Calculated properties

1. perovskite compound CaTiO3, coherent (001) layer, biaxial misfit strain um = 0%, Pnma phase: DFT-PBEsol (remark: not checked against measurements) lowest optical phonon frequency ω(Γ) for the 20-atom cell with no LO-TO correction 38 1/cm, Gamma-point frequency of the top optical branch (20-atom cell, nonanalytic term omitted) 796 1/cm